Calculated properties

GGA-PBEsol predicts that the (100) face of orthorhombic WTiO4 (P2_12_12, No. 18) (11.6 Å film) has a work function of 5.11 eV. HSE predicts that the (110) face of tetragonal Sc4AuGa3 (P4/mmm, No. 123) (7.1 Å film) has a work function of 3.98 eV.